Relaxed structures from a DFT study of interstitial H near the interface of amorphous Al2O3 on monolayer MoS2

They can include metastable forms and reference structures, such as a clean host or a free molecule. Learned potentials proposed many of the starting structures, and made any amorphous part.

A periodic cell (Al120H17Mo32O188S64, charge +1), relaxed in HSE06+D3(BJ):
421
Lattice="12.6898 10.9897 0 -12.6898 10.9897 0 0 0 19.6064" pbc="T T T"
H -2.797 18.23 0.269
S 0.392 7.195 1.544
S 6.699 7.193 1.544
S 8.303 9.969 1.542
S 11.485 9.971 1.549
S -4.386 15.405 1.535
S -1.172 15.404 1.538
S 0.43 18.182 1.522
S 0.374 1.73 1.617
S 1.963 4.446 1.582
S -4.37 4.455 1.558
S -1.189 4.454 1.558
S -5.953 7.194 1.567
S -2.791 7.207 1.559
S 3.558 7.186 1.552
S -10.69 9.934 1.566
S -7.536 9.934 1.562
S -4.371 9.939 1.562
S -1.221 9.941 1.57
S 1.997 9.931 1.569
S 5.152 9.94 1.558
S -9.126 12.689 1.558
S -5.964 12.677 1.553
S -2.784 12.682 1.562
S 0.379 12.693 1.616
S 3.574 12.691 1.559
S 6.73 12.704 1.555
S 9.906 12.706 1.559
S -7.559 15.425 1.551
S 1.984 15.424 1.578
S 5.151 15.436 1.561
S -2.79 18.195 1.623
S 3.586 18.175 1.553
Mo -2.78 3.548 3.096
Mo 3.556 3.527 3.104
Mo 0.383 3.555 3.133
Mo -4.368 6.28 3.099
Mo -1.195 6.289 3.085
Mo 1.975 6.283 3.095
Mo 5.137 6.269 3.092
Mo -9.113 9.009 3.098
Mo -5.951 9.027 3.106
Mo -2.788 9.033 3.111
Mo 0.378 9.022 3.084
Mo 3.578 9.009 3.097
Mo 6.742 9.024 3.091
Mo 9.902 9.081 3.08
Mo -10.711 11.779 3.094
Mo -7.546 11.769 3.097
Mo -4.378 11.771 3.096
Mo -1.202 11.766 3.111
Mo 1.99 11.774 3.097
Mo 5.154 11.774 3.096
Mo 8.312 11.783 3.089
Mo 11.488 11.778 3.103
Mo -5.964 14.51 3.088
Mo -2.78 14.531 3.084
Mo 0.392 14.527 3.123
Mo 3.57 14.516 3.106
Mo 6.736 14.526 3.102
Mo -4.416 17.238 3.063
Mo -1.148 17.246 3.05
Mo 1.991 17.27 3.085
Mo 5.153 17.26 3.105
Mo 0.375 20.009 3.069
S 0.388 1.703 4.647
S -4.365 4.45 4.642
S -1.209 4.485 4.633
S -5.951 7.193 4.643
S -2.776 7.197 4.633
S 0.388 7.2 4.628
S 3.562 7.183 4.64
S 6.73 7.183 4.624
S -10.729 9.92 4.586
S -7.542 9.941 4.641
S -4.372 9.949 4.649
S -1.192 9.937 4.643
S 1.972 9.921 4.594
S 5.16 9.938 4.633
S 8.321 9.955 4.635
S -9.127 12.68 4.63
S -5.963 12.687 4.636
S -2.79 12.703 4.624
S 0.397 12.685 4.647
S 3.575 12.68 4.632
S 6.735 12.693 4.638
S 9.901 12.703 4.625
S -7.544 15.427 4.635
S -4.378 15.431 4.623
S 5.153 15.431 4.647
S -1.198 15.465 4.619
S 1.988 15.45 4.645
S -2.777 18.18 4.554
S 0.396 18.18 4.611
S 3.566 18.173 4.641
S -1.195 20.933 4.629
S 1.982 4.464 4.652
H -10.741 10.599 6.604
H 1.957 10.61 6.602
H -4.345 6.973 6.785
H -4.355 17.977 6.776
H -3.614 13.024 7.097
H 9.104 13.107 7.133
O -1.287 3.506 7.333
H -9.459 13.304 7.33
H 3.232 13.306 7.334
O -1.283 14.493 7.32
O 2.263 2.615 7.363
O 2.264 13.608 7.365
O -10.403 10.878 7.463
O 2.284 10.885 7.467
O -2.111 20.11 7.648
O -1.023 6.568 7.693
O -4.161 6.883 7.726
O -2.114 9.128 7.658
O -1.021 17.55 7.685
O -4.163 17.871 7.713
O -0.324 0.628 7.839
O -0.326 11.622 7.834
O -7.956 13.018 7.78
O 4.736 13.022 7.782
O 0.766 8.881 7.862
O -3.215 12.644 7.88
O 9.486 12.661 7.89
O 0.767 19.868 7.862
O -6.054 15.548 8
O 6.642 15.55 8.012
O 3.855 4.775 8.118
Al -0.667 4.883 8.125
O 1.087 5.33 8.065
O 3.86 15.768 8.121
Al -0.662 15.865 8.123
O 1.091 16.32 8.063
Al 1.36 1.293 8.232
Al -1.389 2.037 8.205
Al -2.439 7.539 8.195
Al -0.675 9.862 8.227
Al 1.355 12.29 8.235
Al -1.409 13.02 8.185
Al -2.436 18.521 8.186
Al -0.676 20.848 8.227
Al 0.784 7.131 8.306
O 2.739 7.563 8.321
Al 0.788 18.119 8.307
O 2.74 18.551 8.323
O -8.132 9.887 8.438
O 4.559 9.891 8.432
Al -7.436 14.585 8.41
Al 5.258 14.589 8.415
Al 2.203 4.035 8.484
Al -10.16 9.36 8.484
Al 2.525 9.363 8.481
Al 2.209 15.028 8.486
Al -5.562 6.069 8.62
O -7.069 7.129 8.597
O 5.618 7.129 8.587
Al -5.567 17.056 8.607
Al -7.522 11.595 8.705
Al 5.17 11.598 8.704
Al 3.961 6.401 8.776
Al 3.965 17.393 8.782
O -5.852 12.062 9.131
O 6.84 12.067 9.133
O 0.51 2.747 9.196
O 0.513 13.746 9.201
Al -7.162 8.722 9.382
Al 5.523 8.722 9.373
Al -4.133 12.387 9.403
Al 8.558 12.395 9.403
O -10.317 12.08 9.671
O 2.37 12.085 9.672
O -1.103 4.827 9.855
O -2.573 7.21 9.897
O -1.794 12.913 9.94
O -1.101 15.81 9.851
O -2.573 18.189 9.886
O -1.782 1.924 9.961
O 0.249 7.305 10.004
O -0.648 9.901 10.009
O 0.247 18.293 10.004
O -0.654 20.885 10.009
O 2.631 3.739 10.166
O -5.8 9.349 10.247
O 6.886 9.351 10.233
O -10.517 9.641 10.243
O 2.173 9.644 10.242
O -3.313 11.026 10.163
O 9.378 11.03 10.157
O -7.424 14.368 10.198
O 5.267 14.371 10.203
O 2.637 14.734 10.169
O -5.08 6.186 10.318
O -5.083 17.169 10.305
O 3.709 6.149 10.53
O -7.819 11.524 10.511
O 4.871 11.525 10.508
O 3.709 17.143 10.536
O -4.651 13.561 10.633
O 8.041 13.564 10.638
Al 1.615 2.361 10.657
Al -0.903 3.288 10.696
Al 1.62 13.359 10.658
Al -0.895 14.263 10.684
Al -1.148 17.383 10.745
Al -1.148 6.402 10.752
Al -1.448 11.275 10.811
Al 11.249 11.275 10.816
O -8.033 8.561 10.9
O 4.657 8.56 10.894
Al 0.593 8.838 10.905
Al -6.466 12.906 10.86
Al 6.225 12.909 10.861
Al 0.592 19.828 10.907
Al -9.55 11.122 10.957
Al 3.14 11.124 10.953
Al 4.002 4.437 11.109
Al -4.448 10.099 11.08
Al 8.236 10.103 11.063
Al 4.006 15.432 11.114
Al -3.742 7.138 11.316
Al -3.746 18.119 11.298
O 0.188 0.909 11.395
O 0.173 11.923 11.386
Al 3.431 7.547 11.636
Al 3.429 18.54 11.643
Al -7.045 9.954 11.741
Al 5.643 9.954 11.736
O 0.503 3.236 11.837
Al -5.837 5.606 11.789
O -3.513 8.83 11.832
O 9.167 8.825 11.806
O 0.508 14.237 11.836
Al -5.84 16.593 11.778
O -2.123 3.544 12.03
O -5.615 11.17 11.987
O 7.075 11.167 11.982
O -2.119 14.527 12.02
O -2.431 6.237 12.102
O 1.772 7.923 12.13
Al -3.831 14.111 12.059
Al 8.858 14.112 12.067
O -2.434 17.226 12.094
O 1.768 18.914 12.135
O -0.109 5.693 12.243
O -10.066 12.648 12.151
O 2.623 12.653 12.15
O -0.112 16.689 12.245
O 5.332 4.96 12.281
O -0.621 8.415 12.308
O 5.334 15.952 12.287
O -0.625 19.409 12.312
O -8.767 10.343 12.427
O 3.923 10.344 12.422
O -2.027 10.826 12.49
O 10.66 10.821 12.492
O 2.885 4.376 12.639
O -6.79 13.271 12.617
O 5.902 13.268 12.618
O 2.883 15.373 12.644
O -4.964 4.314 12.68
O -4.932 6.791 12.737
O 7.756 6.791 12.72
O -4.962 15.306 12.671
Al 0.775 1.534 12.92
Al 0.771 12.532 12.914
Al -2.128 9.108 13.002
Al -2.149 20.087 12.968
Al 1.015 4.428 13.091
Al -1.725 4.947 13.088
Al 0.473 7.162 13.119
Al 1.015 15.423 13.092
Al -1.723 15.931 13.077
Al 0.466 18.156 13.124
O -6.463 9.03 13.178
O 6.226 9.028 13.172
O -3.84 12.792 13.192
O 8.852 12.787 13.194
O 4.022 7.132 13.316
O 4.02 18.124 13.323
Al -5.58 12.243 13.604
Al 7.112 12.24 13.603
Al -9.474 13.7 13.614
Al 3.213 13.701 13.616
Al -2.346 12.036 13.695
Al 10.346 12.03 13.702
Al -6.583 14.805 13.674
Al 6.107 14.802 13.678
O -11.257 11.022 13.808
O 1.428 11.026 13.793
Al -9.522 10.837 13.873
Al 3.162 10.838 13.865
Al 3.399 5.593 14.004
Al 3.395 16.586 14.01
O -0.668 1.546 14.084
O 1.489 2.858 14.132
Al -4.558 5.722 14.096
O 1.57 5.879 14.129
Al 4.923 8.409 14.145
O -0.67 12.54 14.079
O 1.487 13.851 14.132
Al -4.555 16.715 14.079
O 1.562 16.876 14.135
Al -7.763 8.409 14.152
O -0.491 4.349 14.299
O -3.029 4.803 14.3
O -0.492 15.341 14.297
O -3.025 15.795 14.291
O 9.505 8.658 14.435
O 4.359 3.884 14.468
O -3.199 8.656 14.45
O 4.358 14.87 14.469
O -0.581 7.154 14.65
Al 7.504 9.148 14.733
Al -5.185 9.153 14.737
O -8.93 12.294 14.656
O 3.755 12.292 14.655
O -0.597 18.149 14.66
O -5.718 10.913 14.783
O 6.976 10.907 14.78
O -5.787 13.612 14.806
O 6.902 13.605 14.807
O -6.106 16.244 14.787
O 6.579 16.236 14.798
O -9.012 9.505 14.928
O 3.67 9.502 14.919
O -0.949 9.757 14.912
O -0.943 20.756 14.964
Al -12.404 10.964 15.117
Al 0.274 10.963 15.098
O -2.886 11.422 15.2
O 9.803 11.423 15.208
Al -0.081 2.84 15.377
Al -0.081 13.828 15.374
O -6.641 8.249 15.478
O 6.044 8.248 15.473
Al 0.079 5.65 15.646
Al 0.078 16.637 15.648
O -4.193 6.567 15.7
Al -2.532 7.13 15.735
O -4.184 17.567 15.677
Al -2.512 18.12 15.696
O 3.66 5.858 15.802
O 3.651 16.84 15.807
Al -2.752 4.354 16.02
Al -0.132 8.386 15.97
Al -2.634 9.798 15.999
Al 10.063 9.797 16.001
Al -2.752 15.344 16.011
Al -0.132 19.379 15.991
O -1.866 2.823 16.219
Al 4.46 4.334 16.224
O 1.16 9.647 16.23
O -1.868 13.814 16.212
Al 4.464 15.319 16.223
O 1.172 20.633 16.249
O 0.53 1.311 16.261
O 0.524 12.295 16.252
O -1.654 5.678 16.384
O -4.419 9.632 16.404
O 8.274 9.623 16.398
Al -8.575 12.437 16.401
Al 4.11 12.433 16.399
O -1.655 16.664 16.388
O 0.702 4.125 16.463
Al -9.778 9.535 16.507
Al 2.9 9.532 16.496
O 0.7 15.111 16.462
Al -5.562 5.511 16.576
O 0.992 7.016 16.592
Al -5.592 11.022 16.618
Al 7.1 11.015 16.614
Al 7.054 13.746 16.567
Al -5.635 13.755 16.566
Al -5.558 16.511 16.559
O 0.985 18.003 16.6
Al -2.815 12.391 16.658
Al 9.874 12.39 16.666
O 3.393 3.025 16.811
O -4.322 4.133 16.767
O -1.773 8.35 16.752
O 3.392 14.012 16.812
O -4.32 15.136 16.765
O -1.786 19.325 16.767
O -6.922 12.315 16.87
O 5.764 12.302 16.865
O -6.746 15.092 17.032
O 5.941 15.077 17.039
Al 2.659 6.619 17.09
O -4.501 12.441 17.122
O 8.185 12.431 17.125
Al 2.656 17.605 17.098
Al -7.086 8.079 17.166
Al 5.605 8.082 17.161
O -9.643 11.201 17.2
O 3.039 11.194 17.193
O -9.025 8.139 17.306
O 3.667 8.143 17.3
O -2.097 10.999 17.468
O 10.584 10.997 17.487
Al 2 3.834 17.594
Al 1.998 14.818 17.594
O -6.335 6.654 17.653
O 6.384 6.67 17.652
O -6.709 9.787 17.672
O 5.992 9.785 17.678
Al -11.293 11.784 17.674
Al 1.386 11.773 17.666
H 11.371 10.903 18.045
H -1.328 10.893 18.05
O 2.627 5.305 18.197
O 2.612 16.291 18.205
H 5.45 10.238 18.327
H -7.222 10.226 18.353
O 1.562 2.375 18.549
O 1.556 13.354 18.542
O -12.292 10.868 18.742
O 0.391 10.861 18.739
H 0.534 9.934 18.912
H 0.56 20.932 18.903
H 1.03 2.392 19.358
H 1.036 13.365 19.359

A periodic cell (Al120H17Mo32O188S64, net moment 1 μB), relaxed in HSE06+D3(BJ):
421
Lattice="12.6898 10.9897 0 -12.6898 10.9897 0 0 0 19.6064" pbc="T T T"
H -2.189 16.048 0.391
S -1.341 15.548 1.349
S 0.372 7.228 1.543
S -7.558 9.972 1.548
S -4.396 9.968 1.546
S -5.991 12.725 1.537
S -2.808 12.704 1.53
S -4.438 15.481 1.528
S 0.389 18.23 1.517
S -2.84 18.262 1.534
S 0.343 1.759 1.615
S -4.394 4.483 1.559
S -1.214 4.484 1.557
S 1.94 4.481 1.581
S 5.106 4.484 1.551
S -5.98 7.223 1.561
S -2.813 7.235 1.551
S 3.544 7.222 1.557
S 6.695 7.237 1.556
S -10.715 9.975 1.563
S -1.241 9.973 1.562
S 1.976 9.97 1.579
S 5.13 9.978 1.567
S 8.285 9.989 1.561
S 11.438 9.991 1.559
S -9.15 12.732 1.553
S 3.549 12.731 1.581
S 6.708 12.73 1.567
S 9.878 12.731 1.567
S 0.364 12.757 1.639
S 1.945 15.452 1.607
S 5.126 15.467 1.568
S 3.555 18.207 1.551
Mo -2.826 14.57 3.027
Mo -1.231 17.325 3.021
Mo -2.803 3.58 3.099
Mo 0.359 3.587 3.131
Mo 3.535 3.566 3.102
Mo -4.391 6.313 3.094
Mo -1.218 6.321 3.081
Mo 1.954 6.317 3.096
Mo 5.121 6.305 3.099
Mo -9.134 9.048 3.088
Mo 3.555 9.043 3.103
Mo -5.975 9.062 3.092
Mo -2.813 9.064 3.098
Mo 0.353 9.054 3.085
Mo 6.713 9.063 3.104
Mo 9.871 9.075 3.098
Mo -10.733 11.818 3.091
Mo -7.566 11.808 3.084
Mo -4.402 11.808 3.071
Mo -1.234 11.803 3.095
Mo 1.965 11.803 3.115
Mo 5.13 11.808 3.109
Mo 8.291 11.812 3.102
Mo 11.459 11.807 3.109
Mo -5.993 14.555 3.081
Mo 3.555 14.56 3.126
Mo 6.715 14.56 3.108
Mo -4.403 17.306 3.075
Mo 1.955 17.313 3.083
Mo 5.129 17.297 3.104
Mo 0.349 20.049 3.066
Mo 0.422 14.542 3.214
S 0.367 1.735 4.646
S -4.386 4.488 4.642
S -1.23 4.519 4.63
S 5.126 4.472 4.636
S -5.974 7.234 4.636
S -2.801 7.234 4.625
S 0.363 7.232 4.626
S 3.541 7.217 4.643
S 6.716 7.222 4.633
S 1.946 9.945 4.601
S -10.748 9.958 4.58
S -7.561 9.98 4.628
S -4.395 9.989 4.63
S -1.226 9.975 4.631
S 5.131 9.973 4.646
S 8.296 9.981 4.647
S 11.472 9.969 4.632
S -9.144 12.716 4.622
S -5.979 12.724 4.619
S 3.552 12.715 4.644
S 6.714 12.728 4.648
S 9.878 12.737 4.632
S -2.822 12.752 4.589
S -4.384 15.464 4.603
S -1.243 15.506 4.561
S -2.793 18.211 4.599
S 0.348 18.218 4.592
S 3.538 18.219 4.633
S 1.958 4.497 4.651
S 0.365 12.685 4.68
S 1.995 15.511 4.686
S 5.141 15.475 4.656
H -10.712 10.61 6.596
H 1.98 10.616 6.602
H -4.333 6.959 6.78
H -4.327 17.934 6.773
H -3.625 12.947 7.06
H 9.084 12.949 7.07
O -1.277 3.494 7.331
H -9.462 13.299 7.33
H 3.229 13.3 7.335
O -1.27 14.483 7.319
O 2.263 2.612 7.371
O 2.264 13.603 7.375
O -10.4 10.877 7.47
O 2.288 10.881 7.478
O -1.017 6.557 7.697
O -4.155 6.875 7.723
O -2.11 9.12 7.667
O -1.015 17.545 7.696
O -4.153 17.86 7.718
O -2.11 20.107 7.664
O -0.322 0.623 7.841
O -0.325 11.616 7.843
O -7.952 13.015 7.787
O 4.738 13.017 7.791
O 0.77 8.874 7.87
O -3.219 12.623 7.865
O 9.482 12.622 7.878
O 0.77 19.862 7.87
O -6.046 15.544 8.012
O 6.646 15.544 8.017
O 3.865 4.774 8.12
Al -0.66 4.87 8.125
O 1.094 5.324 8.069
O 3.866 15.764 8.122
Al -0.658 15.857 8.12
O 1.095 16.315 8.07
Al 1.358 1.291 8.237
Al -1.41 2.019 8.182
Al -2.434 7.529 8.194
Al -0.67 9.855 8.23
Al 1.354 12.285 8.242
Al -1.422 13.007 8.166
Al -2.433 18.515 8.19
Al -0.671 20.842 8.229
Al 0.787 7.123 8.308
O 2.745 7.558 8.327
Al 0.787 18.112 8.309
O 2.745 18.547 8.328
O -8.122 9.884 8.437
O 4.568 9.884 8.437
Al -7.428 14.582 8.412
Al 5.262 14.583 8.415
Al 2.215 4.036 8.484
Al -10.162 9.355 8.483
Al 2.527 9.357 8.484
Al 2.215 15.026 8.487
Al -5.556 6.065 8.616
O -7.063 7.125 8.595
O 5.627 7.125 8.593
Al -5.557 17.053 8.612
Al -7.513 11.59 8.703
Al 5.177 11.59 8.703
Al 3.971 6.399 8.778
Al 3.972 17.389 8.78
O -5.843 12.056 9.132
O 6.847 12.056 9.133
O 0.515 2.745 9.211
O 0.52 13.742 9.216
Al -7.156 8.718 9.378
Al 5.533 8.717 9.377
Al -4.123 12.382 9.4
Al 8.567 12.381 9.403
O -10.316 12.076 9.675
O 2.372 12.079 9.679
O -1.798 1.916 9.937
O -1.097 4.812 9.854
O -2.566 7.198 9.896
O -1.804 12.907 9.922
O -1.097 15.798 9.85
O -2.566 18.185 9.892
O 0.252 7.296 10.007
O -0.643 9.895 10.014
O 0.251 18.284 10.008
O -0.645 20.882 10.013
O 2.646 3.739 10.166
O -5.794 9.342 10.245
O 6.896 9.342 10.244
O -10.514 9.636 10.246
O 2.176 9.639 10.246
O -3.31 11.016 10.162
O 9.381 11.016 10.165
O -7.415 14.364 10.201
O 5.276 14.366 10.204
O 2.65 14.732 10.169
O -5.075 6.182 10.315
O -5.075 17.17 10.311
O 3.719 6.146 10.533
O -7.812 11.519 10.509
O 4.878 11.52 10.51
O 3.72 17.138 10.535
O -4.643 13.554 10.631
O 8.047 13.554 10.634
Al 1.629 2.365 10.658
Al -0.885 3.261 10.679
Al -1.142 6.385 10.749
Al 1.635 13.361 10.661
Al -0.879 14.242 10.672
Al -1.144 17.369 10.744
Al -1.453 11.27 10.806
Al 11.242 11.268 10.811
O -8.028 8.558 10.897
O 4.662 8.557 10.895
Al 0.596 8.83 10.907
Al -6.457 12.902 10.858
Al 6.233 12.903 10.859
Al 0.595 19.819 10.908
Al -9.543 11.117 10.954
Al 3.147 11.117 10.954
Al 4.014 4.434 11.111
Al -4.442 10.09 11.081
Al 8.248 10.089 11.08
Al 4.017 15.427 11.114
Al -3.733 7.13 11.314
Al -3.733 18.117 11.31
O 0.169 0.929 11.388
O 0.157 11.932 11.386
Al 3.437 7.543 11.638
Al 3.436 18.535 11.64
Al -7.039 9.949 11.737
Al 5.65 9.949 11.737
O 0.517 3.24 11.837
Al -5.829 5.6 11.786
O -3.504 8.822 11.83
O 9.186 8.819 11.827
O 0.52 14.234 11.838
Al -5.83 16.588 11.782
O -2.109 3.524 12.022
O -5.608 11.162 11.986
O 7.082 11.16 11.987
O -2.105 14.507 12.018
O -2.427 6.219 12.098
O 1.777 7.915 12.132
O -10.061 12.645 12.148
Al -3.82 14.104 12.056
Al 8.867 14.104 12.06
O -2.429 17.204 12.093
O 1.775 18.905 12.134
O -0.103 5.689 12.244
O 2.628 12.647 12.15
O -0.105 16.679 12.245
O 5.342 4.956 12.285
O -0.615 8.411 12.313
O 5.342 15.948 12.288
O -0.616 19.403 12.317
O -8.761 10.339 12.423
O 3.929 10.34 12.423
O -2.028 10.822 12.489
O 10.662 10.821 12.491
O 2.895 4.371 12.64
O -6.783 13.263 12.616
O 5.907 13.262 12.617
O 2.893 15.365 12.644
O -4.956 4.307 12.672
O -4.924 6.783 12.734
O 7.766 6.783 12.729
O -4.954 15.296 12.668
Al 0.772 1.538 12.913
Al 0.769 12.531 12.912
Al -2.12 9.106 13.007
Al -2.124 20.095 13.004
Al 1.023 4.425 13.092
Al -1.717 4.929 13.081
Al 0.477 7.156 13.121
Al 1.023 15.417 13.094
Al -1.715 15.914 13.076
Al 0.473 18.147 13.123
O -6.457 9.022 13.172
O 6.233 9.021 13.171
O -3.836 12.785 13.19
O 8.854 12.784 13.192
O 4.029 7.128 13.317
O 4.027 18.119 13.319
Al -5.573 12.235 13.602
Al 7.116 12.234 13.603
Al -9.47 13.694 13.615
Al 3.218 13.695 13.617
Al -2.341 12.032 13.696
Al 10.348 12.031 13.699
Al -6.577 14.795 13.675
Al 6.112 14.795 13.677
O -11.258 11.021 13.787
O 1.429 11.023 13.782
Al -9.523 10.833 13.866
Al 3.165 10.833 13.865
Al 3.407 5.588 14.004
Al 3.405 16.58 14.007
O -0.667 1.545 14.079
O 1.495 2.853 14.132
Al -4.548 5.711 14.089
O 1.577 5.875 14.128
Al -7.758 8.407 14.147
Al 4.931 8.406 14.146
O -0.668 12.537 14.079
O 1.493 13.845 14.134
Al -4.546 16.701 14.083
O 1.573 16.868 14.132
O -0.484 4.342 14.298
O -3.022 4.786 14.294
O -0.486 15.332 14.3
O -3.02 15.774 14.29
O -3.199 8.648 14.446
O 9.491 8.65 14.445
O 4.365 3.874 14.47
O 4.364 14.863 14.471
O -0.58 7.144 14.652
Al -5.178 9.143 14.734
Al 7.511 9.143 14.734
O -8.93 12.286 14.654
O 3.756 12.286 14.656
O -0.59 18.132 14.656
O -5.714 10.903 14.78
O 6.975 10.902 14.78
O -5.78 13.6 14.805
O 6.906 13.599 14.806
O -6.098 16.23 14.787
O 6.588 16.229 14.79
O -9.005 9.504 14.921
O 3.684 9.503 14.919
O -0.953 9.751 14.907
O -0.952 20.74 14.915
Al -12.405 10.945 15.099
Al 0.285 10.945 15.096
O -2.889 11.416 15.197
O 9.802 11.415 15.2
Al -0.077 2.828 15.376
Al -0.076 13.817 15.377
O -6.638 8.244 15.474
O 6.051 8.243 15.473
Al 0.08 5.639 15.649
O -4.186 6.556 15.692
Al -2.525 7.12 15.73
Al 0.079 16.627 15.651
O -4.18 17.544 15.686
Al -2.518 18.108 15.722
O 3.664 5.85 15.799
O 3.659 16.837 15.802
Al -2.75 4.342 16.017
Al -0.128 8.374 15.974
Al -2.631 9.79 15.998
Al 10.058 9.789 16.001
Al -2.751 15.33 16.011
Al -0.129 19.365 15.978
O 0.53 1.293 16.25
O -1.864 2.811 16.217
Al 4.459 4.324 16.229
O 1.174 9.622 16.183
O 0.53 12.281 16.25
O -1.864 13.802 16.22
Al 4.459 15.313 16.229
O 1.175 20.611 16.188
O -1.652 5.665 16.382
O -4.418 9.621 16.4
O 8.271 9.619 16.4
Al -8.578 12.424 16.4
Al 4.11 12.423 16.402
O -1.654 16.65 16.391
O 0.703 4.112 16.463
Al -9.784 9.526 16.495
Al 2.904 9.525 16.494
O 0.702 15.101 16.468
Al -5.56 5.501 16.568
O 0.991 6.999 16.595
Al -5.591 11.008 16.616
Al 7.098 11.007 16.617
Al -5.634 13.738 16.565
Al 7.056 13.737 16.566
Al -5.558 16.493 16.563
O 0.988 17.989 16.597
O -1.772 8.339 16.747
Al -2.812 12.375 16.662
Al 9.878 12.377 16.664
O 3.392 3.012 16.809
O -4.32 4.125 16.763
O 3.391 14.002 16.811
O -4.318 15.117 16.767
O -1.774 19.326 16.75
O -6.923 12.299 16.863
O 5.765 12.297 16.864
O -6.745 15.073 17.029
O 5.943 15.07 17.032
Al 2.662 6.611 17.089
O -4.5 12.425 17.122
O 8.188 12.423 17.122
Al 2.659 17.6 17.093
Al -7.087 8.071 17.16
Al 5.605 8.071 17.16
O -9.654 11.189 17.193
O 3.034 11.188 17.194
O -9.025 8.134 17.295
O 3.667 8.134 17.294
O -2.096 10.979 17.462
O 10.591 10.979 17.465
Al 2.002 3.824 17.596
O -6.334 6.645 17.641
O 6.363 6.647 17.64
Al 2.001 14.813 17.602
O -6.707 9.775 17.672
O 5.985 9.774 17.674
Al -11.3 11.782 17.672
Al 1.388 11.781 17.675
H -1.321 10.848 18.035
H 11.367 10.851 18.038
O 2.641 5.292 18.189
O 2.631 16.284 18.196
H -7.196 10.201 18.378
H 5.49 10.203 18.375
O 1.562 2.368 18.55
O 1.562 13.355 18.553
O -12.334 10.845 18.672
O 0.353 10.841 18.671
H 0.619 10.075 19.172
H 0.62 21.058 19.158
H 1.025 2.379 19.358
H 1.051 13.361 19.378
